Computed values

binary-encounter-Bethe (BEB) theory on G0W0 levels//ωB97X-D3(BJ) predicts that gaseous TiCp(NH2)2 (name: diamido(cyclopentadienyl)titanium) (remark: not checked against measurements) has a peak total electron-impact ionisation cross-section of 22.5 Å² and an electron energy at which the ionization cross section peaks of 73 eV.
RPBE//rev-vdW-DF2 predicts that Al(CH3CH(CH2)CH3)3 adsorbed on Al/Ni-terminated NiAl(110) precovered with 1.8 dmap per nm² (1.64 nm² cell, dmap: 1-dimethylamino-2-propoxide) (remark: the same calculation in rev-vdW-DF2 missed its lab check on clean surfaces; an adsorbed state may be short-lived; the clean surface was searched harder than the layer; it binds differently on the clean surface) has an adsorption energy difference from the bare surface (positive if weaker) of -0.03 eV.
r2SCAN+rVV10 gives the band of the Mo-Cl stretch of Cl bonded to Mo and W (mixed with the Mo-Cl stretch of Cl bonded to Mo and two W; one mode per cell) at the reacting site before the step MoCl3* → MoCl2* + Cl* (earlier: MoCl5 dissociates at its bond to Cl, then the fragment gives Cl to the face) on bare (110)-oriented W (1.1 nm² supercell) (remark: not checked against measurements; one Cl had left the Mo atom beforehand, which the equation doesn't show) an infrared intensity I⊥ (per cell, field perpendicular to the surface plane) of 0.5 km/mol.
r2SCAN+rVV10 predicts that one N2 molecule in a-Nb2O5 (at one cell's bottleneck, in a ring of 7 Nb and 7 O atoms, centred 1.93 Å from the nearest atom of the undisturbed glass, closest contact N to O 2.31 Å) (remark: not checked against measurements; a learned potential made the glass; bonds of the glass change) has a percolation barrier for permeation through the glass, measured from the free gas of 1.96 eV, an activation energy for diffusion, from the most stable site to the top of the easiest path through the glass of 2.20 eV and a zero-point energy correction to the permeation barrier of 0.07 eV.
DD-RSH-CAM gives Mg_Ti in rutile TiO2 an off-centre displacement of the Mg atom at charge 0 of 0.19 Å.
rev-vdW-DF2//r2SCAN+rVV10 predicts that the reaction CoCp(CO)2 → Co(C5H5)(CO)* + CO* (dissociative adsorption) on Ti(0001) surface, no adsorbates or surface termination groups (surface cell area 1.19 nm²) (remark: not checked against measurements; its electronic state is in doubt; r2SCAN+rVV10's magnetism here may be an artefact) has a ΔE_rxn from the separated reactants to the product of -6.91 eV and an energy change from the separated reactants to the product, at the best site located of -7.54 eV.
DFT-HSE06 predicts that an O vacancy with added 2 H near the interface of amorphous La2O3 on amorphous SiO2 (1.8 Å into the amorphous La2O3 from interface 1) (remark: one site in one model; not checked against measurements) has an EB (positive = exothermic binding) from 2 atomic H, same charge 0 on both sides of the reaction of 6.88 eV and an energy required to remove 2 H as free atoms, with EF at the CBM of amorphous La2O3 of 6.88 eV.
RPBE on r2SCAN+rVV10 geometries predicts that a wurtzite Ga0.67Sc0.33N(0001) film sandwiched between Ta-terminated TaC(111) electrodes under short-circuit conditions (single-domain film of 8 cation layers, zigzag-chain ordering of the minority cation, abrupt interfaces, rocksalt TaC coherently strained to the film) (remark: not checked against measurements) has a normal component of the electric field within the film (negative if directed against the polarisation) of -4.3 MV/cm.
r2SCAN+rVV10 gives the 16-formula-unit brookite TiO2 cell containing 2 In in place of Ti and 1 vacant O site (lowest in energy of the arrangements tried, cell shape and volume relaxed, space group P1) (remark: not checked against measurements; the brookite cell's phonons weren't tested) an average bond length at the Ti sites of 1.935 Å, a Ti-site ECoN of 5.5, an average bond length at the In sites of 2.107 Å and an In-site ECoN of 5.4.
LAK on r2SCAN geometries gives a Zn atom (bonded to 3 O and 1 H; to 4 O without the defect; 1.92 Å from the defect) at an O vacancy holding one H (charge +1; as H on metal; the missing O was bonded to 2 Ga and 1 Zn; nearest metals Ga at 1.8 Å, Zn at 2.2 Å, Ga at 2.9 Å, Zn at 3.1 Å and Zn at 3.2 Å) in amorphous 1:1:2 indium-gallium-zinc oxide (remark: such values missed their lab check; a learned potential made the glass; includes a lasting rearrangement of the glass; the sign means little, as η is near 1) a ⁶⁷Zn NQCC (C_Q) of 27.6 MHz.
r2SCAN ΔSCF on r2SCAN+rVV10 geometries gives a Si atom (bonded to 2 C and Cl, and to O of the surface) of intact adsorbed SiMe2Cl2 on hydroxylated monoclinic HfO2(-111), with 2.3 terminal OH and 2.3 bridging OH per nm² (coverage 0.76 per nm²) (remark: its lab check passed, but had no case like this; partly dissociated, with a bond stretched by over 18%; at best metastable, as a reacted form is lower) a Si 2p3/2 BE (vs. E_vac of the adsorbate-free surface, one-point calibration to experiment) of 107.19 eV.
r2SCAN with semicore states gives a Zn atom (bonded to 5 O at 2.03 to 2.14 Å) in amorphous 2:3:1 indium-gallium-zinc oxide (defect-free quenched configuration #7) (remark: such values missed their lab check; a learned potential made the glass) a ⁶⁷Zn NQCC (C_Q) of 10.7 MHz.
DFT-r2SCAN predicts that B bound to the Si vacancy in VSi2 (space group P6_222) (boron with 5 Si and 5 V in its coordination shell) (remark: rough, from a coarse k-mesh) has a defect relaxation volume of -6.0 Å³.
r2SCAN molecular dynamics gives a recoiling S atom in WS2 (2H polytype, bonded to 3 W, 150-atom cell at 0 K, at r2SCAN+rVV10's lattice, kicked along [-1 0.24 0.76 0.03], 38° from pointing at a bonded neighbour, on a line that passes 0.9 Å from the S atom 3.0 Å ahead) a maximum excursion d_max of the primary knock-on atom (PKA) following a recoil of 20.6 eV of 4.82 Å.
PBEsol on r2SCAN geometries predicts that Y on Al's site in Mo3Al (space group Pm-3n) (rich limits set by the pure elements or spontaneous vacancies, ignoring other compounds) (remark: not checked against measurements) has a solution energy of Y under Mo-rich conditions, relative to bulk Y of 2.69 eV and a solution energy of Y under Al-rich conditions, relative to bulk Y of 3.65 eV.
r2SCAN molecular dynamics predicts that one impact of a neutral 5 eV H atom on a-SiO2 with surface Si–CH3 groups (4.1 nm⁻²) (normal incidence, aimed 0.1 Å from the highest Si atom, on a line passing 1.28 Å from H 1.7 Å above the top and 1.40 Å from C 0.8 Å above the top, slab at 0 K, depth measured below the host's highest atom, negative above it) (remark: one trajectory, not a mean; a learned potential made the glass) has a projectile KE after 13.6 fs of 0.79 eV, a projectile KE after 14.1 fs of 1.09 eV, a projectile KE after 16.9 fs of 3.74 eV, a projectile KE after 19.2 fs of 4.34 eV and a projectile KE after 21.4 fs of 4.47 eV.
HSE06 on r2SCAN+rVV10 geometries predicts that Tb-substituted Pbca HfO2 (antipolar orthorhombic), Tb/(all cations) = 6.25%, compensating O vacancy site fraction = 1.56% (fully relaxed Hf30Tb2O63 supercell, one special quasi-random structure) (remark: not checked against measurements; 4f levels left out) has a HOMO offset relative to the polar orthorhombic Pca2_1 phase, with levels aligned at the anions of -0.12 eV and a conduction band edge relative to that of the polar Pca21 phase, with levels aligned at the anions of 0.50 eV.
optB88-vdW//rev-vdW-DF2 predicts that the reaction Ni(CH2CHCH2)(Cp)* → Ni(CH2CCH2)(Cp)* + H* on Ni-terminated δ-Ni2Si(100) (axes b < a < c) precovered with 2.9 N(CH3)2 per nm² (1.05 nm² surface supercell) (remark: the same calculation in rev-vdW-DF2 missed its lab check on clean surfaces' barriers; the layer rearranges into a higher form than its reference, and a lower one may exist; it binds differently on the clean surface) has an ETS(covered) − ETS(clean), both relative to the gas phase of 1.45 eV.
HSE06 (partly with r2SCAN force constants) + T-matrix and Boltzmann transport gives Al_C in 4H-SiC (4H polytype, Al on the hexagonal C site and relaxed off it, resembling an interstitial next to a vacancy, q = +3, 2 unpaired electrons, carrier scattering excluded, 1e20 defects/cm³, averaged over directions) (remark: the same calculation in r2SCAN missed its lab check on dopants that give free carriers; the defect's scattering is probably a little low; leaves out scattering by the defect's spin or reorientation; from a small supercell, whose images affect the defect strongly) a κL reduction at 300 K of 65 % and an increase in inverse thermal conductivity at 300 K of 3.9 m K/kW.
DFT-r2SCAN predicts that Bi on W's site in amorphous Ta40W35Si25 (mean over sites) (remark: not checked against measurements; a learned potential made the glass; only 1 site gave a value; sites were chosen for an easy hop of the host's atom) has a barrier to jump into a neighbouring W vacancy of 0.19 eV.
optB86b-vdW on r2SCAN geometries predicts that vacancy-mediated Fe diffusion in Mo3Si (space group Pm-3n) (replacing molybdenum, with a molybdenum-site vacancy as its partner) has a local magnetic moment on Fe in the transition state of 1.00 μ_B.
r2SCAN-D4//ωB97X-D3(BJ) gives the product complex for the gas-phase ligand-exchange reaction InF3 + SiH2I2 → InF2I + SiH2FI (spin multiplicity 1) (remark: not checked against measurements) an enthalpy relative to the separated reactants at 298 K of -199.6 kJ mol⁻¹.
DD-PBE0 on HSE06 geometries gives the (Li_Al–Sc_Al) defect complex in wurtzite AlN (space group P6_3mc) (charge 0, spin 1, about Cs symmetry, nucleus: Al with 4 N at 1.87 to 1.91 Å, 1.91 Å from the atom with the most spin, mean of 2 alike) a quadrupole coupling constant CQ(²⁷Al) of 5.87 MHz and an integrated spin magnetization in the atom's Voronoi volume of 0.002 electrons.
RPBE//r2SCAN+rVV10 predicts that the ligand transfer F* + SiHCl(CH3)2 → H* + SiFCl(CH3)2, which hands H to a top La atom (originally bonded to 9 F) on LaF3 surface with (0001) orientation (surface unit cell of 1.33 nm²) (remark: r2SCAN+rVV10 missed its lab check on barriers; a higher saddle may lie on the way; a lower path may exist; the barrier may be largely the molecule's release from another site; the saddle covers only a later part of the step; the saddle covers only part of the step) has a backward barrier from the adsorbed product state of 0.42 eV.
HSEsol predicts that the (Y_Ca–V_Ca) defect complex in CaF2 (space group Fm-3m) (most stable geometry for each charge state) (remark: the supercell may bias an open shell's anisotropy; not checked against measurements) has a lowest principal elastic dipole moment at charge 0 (positive sign: defect expands the lattice) of -0.4 eV, an intermediate eigenvalue of the elastic dipole tensor in charge state 0 (positive for lattice expansion) of 4.8 eV and a P1 in the 0 charge state (elastic dipole principal values ordered P1 ≥ P2 ≥ P3, positive for dilatation of the crystal) of 5.0 eV.
r2SCAN+rVV10//rev-vdW-DF2 predicts that the reaction Zn(C2H5)(acac)* → Zn(acac)* + C2H5* on Co(0001) (acac: acetylacetonate) (remark: this method puts whole depositions too far uphill; a bond is so stretched that an adsorbate may be little more than its pieces) has a surface reaction energy ΔE, each adsorbate in its own cell of -0.67 eV.
r2SCAN on HSE06 geometries gives the (B_Ga–Be_Ga) defect complex in wurtzite GaN (space group P6_3mc) (Q = 0, S = 1/2, point group ~Cs) a sum of B atomic spin populations of -0.02 electrons, a sum of Be atomic spin populations of 0.00 electrons, a sum of Ga atomic spin populations of -0.01 electrons and a sum of N atomic spin populations of 1.02 electrons.
DD-r2SCAN gives Cr_La in hexagonal La2O3 (N↑ − N↓ equivalent to 4 μB at q = -1 and 5 μB at q = -2, higher-lying local minimum at q = -1) (remark: one charge is never the lowest (negative U); the spin is unsure; such values missed their lab check) a ΔE_rel at q = -1, initial geometry q = -2 of 1.46 eV, a Huang-Rhys parameter for charge state -1, from the relaxed geometry of charge state -2 of 41, an effective mode energy in charge state -1, one-dimensional -1/-2 configuration coordinate of 32 meV, a ΔE_rel at q = -2, initial geometry q = -1 of 1.08 eV, a Huang-Rhys parameter for charge state -2, from the relaxed geometry of charge state -1 of 40 and an effective mode energy in charge state -2, one-dimensional -1/-2 configuration coordinate of 22 meV.
optB88-vdW//rev-vdW-DF2 gives the reaction Ru(dmpd)2* → Ru(CH3C(CH)CHC(CH2)CH3)(dmpd)* + H* on Ru(0001) precovered with 0.6 dmpd per nm² (1.59 nm² cell, dmpd: 2,4-dimethylpentadienyl) (remark: the same calculation in rev-vdW-DF2 missed its lab check on clean surfaces' barriers) an activation energy from the adsorbed reactant of 0.26 eV and an ETS(covered) − ETS(clean), both relative to the gas phase of 0.12 eV.
DFT-r2SCAN gives Cl migration by the interstitial mechanism in HfN (space group Fm-3m) (at rest Cl takes a site of N and pushes that atom out, at the highest saddle for diffusion in three dimensions, Cl next to 4 N and 4 Hf, host N displaced off the lattice sites) (remark: rough, from a coarse k-mesh) a defect relaxation volume of 26.9 Å³.
LAK on r2SCAN geometries predicts that a Zn atom (bonded to 4 O; 3.77 Å from the defect) at interstitial H (charge -1; as a hydroxyl; nearest metals Zn at 2.4 Å, In at 2.7 Å, In at 2.8 Å, In at 2.8 Å and Ga at 3.4 Å) in amorphous 4:2:3 indium-gallium-zinc oxide (remark: such values missed their lab check; a learned potential made the glass; it may ionize in a larger cell; metals trap two of the electrons, and in HSE06 such forms are almost never as stable as charge +1; includes a lasting rearrangement of the glass; the sign means little, as η is near 1) has a ⁶⁷Zn NQCC (C_Q) of -14.3 MHz.
DFT-r2SCAN gives the hcp Ru(0001) / AlNi-terminated Cmmm Ni5Al3(001) junction (listed from the bottom up, matched at 15:4 surface cells, strained by up to 2.7%, each crystal's close-packed rows turned from the last one's by 14°) (remark: this method missed its lab check; an idealized interface; it has moments that may be an artifact) a work of adhesion between lower Ru and upper Ni5Al3 of 4.09 J/m^2.